Calculated properties

[revPBE] Au (Fm-3m), (111) surface, 4.7 Å film: surface energy = 0.8 J/m² [observed: Au (fcc, Fm-3m): mean surface energy 1.4 J/m²]